DFT results

1. cadmium polonide (CdPo) (F-43m, No. 216), (110) facet, 11.8 Å thick layer: r2SCAN mean nearest-neighbour (NN) spacing 2.884 Å, slab thickness d between the centres of the outermost atoms 9.991 Å, shortest interatomic distance 2.863 Å
2. Cs2SnCl4Br2 (I4/mmm, No. 139), (100) facet, 11.3 Å thick layer: HSE06 mean nearest-neighbour (NN) spacing 2.759 Å, slab thickness d between the centres of the outermost atoms 11.05 Å, shortest interatomic distance 2.429 Å
3. V2Sn2S3Se5 (Cm, No. 8), 2D slab, thickness of 2 layers: rVV10 mean nearest-neighbour (NN) spacing 2.536 Å, geometric thickness (center to center of the outermost atoms) 9.482 Å, average spacing between neighboring layers 5.991 Å
4. CoPt2Ge4 (C2/m, No. 12), (010) facet, 8.3 Å thick layer: r2SCAN mean nearest-neighbour (NN) spacing 2.364 Å, slab thickness d between the centres of the outermost atoms 6.765 Å, shortest interatomic distance 2.271 Å
5. YAuSi (P-62m, No. 189), (10-10) facet, 18.0 Å thick layer: r2SCAN mean nearest-neighbour (NN) spacing 2.707 Å, slab thickness d between the centres of the outermost atoms 17.04 Å, shortest interatomic distance 2.575 Å
6. CaY2Ag6 (P6/mmm, No. 191), (10-10) facet, 21.0 Å thick layer: r2SCAN mean nearest-neighbour (NN) spacing 2.879 Å, slab thickness d between the centres of the outermost atoms 19.11 Å, shortest interatomic distance 2.711 Å
7. Nb2NiAl3 (P6_3/mmc, No. 194), (10-10) facet, 13.3 Å thick layer: r2SCAN mean nearest-neighbour (NN) spacing 2.573 Å, slab thickness d between the centres of the outermost atoms 12.04 Å, shortest interatomic distance 2.436 Å
8. Ni2CuSb, film, in (110) orientation,, ca. 10 Å thick, outermost copper exchanged for gold: PBEsol mean nearest-neighbour (NN) spacing 2.501 Å, geometric thickness (center to center of the outermost atoms) 9.000 Å, nearest-neighbour distance from a substitution site to the rest of the slab 2.661 Å
9. BaSrCu2Si2, film, in (11-20) orientation,, ca. 8 Å thick, outermost barium exchanged for calcium: PBEsol mean nearest-neighbour (NN) spacing 2.573 Å, geometric thickness (center to center of the outermost atoms) 6.131 Å, nearest-neighbour distance from a substitution site to the rest of the slab 3.176 Å
10. HfPt8 (I4/mmm, No. 139), (100) facet, 12.6 Å thick layer: r2SCAN mean nearest-neighbour (NN) spacing 2.741 Å, slab thickness d between the centres of the outermost atoms 11.12 Å, shortest interatomic distance 2.721 Å
11. Ti2Ta2NbRu5 (P4/mmm, No. 123), (101) facet, 12.0 Å thick layer: r2SCAN mean nearest-neighbour (NN) spacing 2.572 Å, slab thickness d between the centres of the outermost atoms 11.30 Å, shortest interatomic distance 2.425 Å
12. TiAgAl2 (I-4m2, No. 119), (100) facet, 7.8 Å thick layer: r2SCAN mean nearest-neighbour (NN) spacing 2.726 Å, slab thickness d between the centres of the outermost atoms 5.888 Å, shortest interatomic distance 2.688 Å
13. CaMg5La4 (P4/mmm, No. 123), (110) facet, 11.1 Å thick layer: r2SCAN mean nearest-neighbour (NN) spacing 3.364 Å, slab thickness d between the centres of the outermost atoms 8.759 Å, shortest interatomic distance 3.299 Å
14. Mg6Ir2Rh, film, in (0001) orientation,, about 8 Å thick, orientation given in the ordered crystal's axes, with indium in place of the outermost magnesium: PBEsol mean nearest-neighbour (NN) spacing 2.627 Å, geometric thickness (center to center of the outermost atoms) 6.874 Å, nearest-neighbour distance from a substitution site to the rest of the slab 2.742 Å
15. ZrNb2Mo2 (Cmcm, No. 63), (001) facet, 7.0 Å thick layer: r2SCAN mean nearest-neighbour (NN) spacing 2.698 Å, slab thickness d between the centres of the outermost atoms 4.710 Å, shortest interatomic distance 2.597 Å
16. SrPtAl2Si (I4mm, No. 107), (100) facet, 8.4 Å thick layer: r2SCAN mean nearest-neighbour (NN) spacing 2.631 Å, slab thickness d between the centres of the outermost atoms 6.452 Å, shortest interatomic distance 2.460 Å
17. Hf4CuZn (P4/mcc), (101) surface, 5.9 Å film: r2SCAN mean nearest-neighbour (NN) spacing 2.682 Å, slab thickness d between the centres of the outermost atoms 4.388 Å, shortest interatomic distance 2.544 Å
18. alpha-tungstia (P4/ncc, No. 130), (101) facet, 6.6 Å thick layer: PBEsol mean nearest-neighbour (NN) spacing 1.789 Å, slab thickness d between the centres of the outermost atoms 5.988 Å, shortest interatomic distance 1.697 Å
19. Pd2AgGa (P4/mmm, No. 123), (110) facet, 8.2 Å thick layer: r2SCAN mean nearest-neighbour (NN) spacing 2.608 Å, slab thickness d between the centres of the outermost atoms 6.612 Å, shortest interatomic distance 2.497 Å
20. CrRu3 (P-6m2, No. 187), (11-20) facet, 5.3 Å thick layer: r2SCAN mean nearest-neighbour (NN) spacing 2.409 Å, slab thickness d between the centres of the outermost atoms 3.799 Å, shortest interatomic distance 2.329 Å
21. dititanium nitride (Ti2N) (P-31m, No. 162), (10-10) facet, 11.8 Å thick layer: r2SCAN mean nearest-neighbour (NN) spacing 2.020 Å, slab thickness d between the centres of the outermost atoms 10.35 Å, shortest interatomic distance 1.899 Å
22. Nb4Mo (I4/m, No. 87), (110) facet, 5.1 Å thick layer: r2SCAN mean nearest-neighbour (NN) spacing 2.707 Å, slab thickness d between the centres of the outermost atoms 3.604 Å, shortest interatomic distance 2.683 Å
23. NiCu2 (P-3m1, No. 164), (0001) facet, 18.4 Å thick layer: r2SCAN mean nearest-neighbour (NN) spacing 2.481 Å, slab thickness d between the centres of the outermost atoms 16.29 Å, shortest interatomic distance 2.472 Å
24. MgRh2Zn2, (100) film, about 14 Å thick (on the ordered crystal's own axes), with Al for the outermost Zn: PBEsol mean nearest-neighbour (NN) spacing 2.524 Å, geometric thickness (center to center of the outermost atoms) 12.74 Å, nearest-neighbour distance from a substitution site to the rest of the slab 2.400 Å
25. UCoP2 (P4/nmm, No. 129), (100) facet, 3.6 Å thick layer: PBEsol mean nearest-neighbour (NN) spacing 2.314 Å, slab thickness d between the centres of the outermost atoms 2.938 Å, shortest interatomic distance 2.156 Å
26. elemental manganese (Mn) (Cmcm, No. 63), (010) facet, 13.7 Å thick layer: r2SCAN mean nearest-neighbour (NN) spacing 2.301 Å, slab thickness d between the centres of the outermost atoms 12.94 Å, shortest interatomic distance 2.221 Å
27. scandium monoarsenide (ScAs), film, in (001) orientation,, ca. 14 Å thick, outermost scandium exchanged for titanium: PBEsol mean nearest-neighbour (NN) spacing 2.580 Å, geometric thickness (center to center of the outermost atoms) 10.84 Å, nearest-neighbour distance from a substitution site to the rest of the slab 2.421 Å
28. GeSiO4 (Pc, No. 7), (010) facet, 7.1 Å thick layer: r2SCAN mean nearest-neighbour (NN) spacing 1.619 Å, slab thickness d between the centres of the outermost atoms 6.308 Å, shortest interatomic distance 1.605 Å
29. NaBi3O4Br2 (Amm2, No. 38), (110) facet, 7.8 Å thick layer: HSE06 mean nearest-neighbour (NN) spacing 2.330 Å, slab thickness d between the centres of the outermost atoms 6.355 Å, shortest interatomic distance 2.050 Å
30. orthorhombic perovskite strontium tin oxide (Pnma, No. 62), (001) facet, 11.4 Å thick layer: HSE06 mean nearest-neighbour (NN) spacing 2.110 Å, slab thickness d between the centres of the outermost atoms 10.56 Å, shortest interatomic distance 1.938 Å
31. YNi2Zn (Pmma), (001) surface, 6.5 Å film: r2SCAN mean nearest-neighbour (NN) spacing 2.487 Å, slab thickness d between the centres of the outermost atoms 4.277 Å, shortest interatomic distance 2.425 Å
32. HfCo2Al5 (I4/mmm), (100) surface, 3.9 Å film: r2SCAN mean nearest-neighbour (NN) spacing 2.439 Å, slab thickness d between the centres of the outermost atoms 2.105 Å, shortest interatomic distance 2.336 Å